Simulation summary

[r2SCAN ΔSCF on r2SCAN+rVV10 geometries] fluorinated m-HfO2(001) with 7.6 bridging F/nm², C atom (bonded to 3 H and C; one of 2 alike) of intact adsorbed Ru(EtCp)2, coverage 0.95 per nm² (remark: its lab check passed, but had no case like this; one of several forms of this termination; the surface is metastable, as it has a lower form): core-level C 1s binding energy (from the vacuum level of the adsorbate-free surface, calibrated to one measured line) = 289.91 eV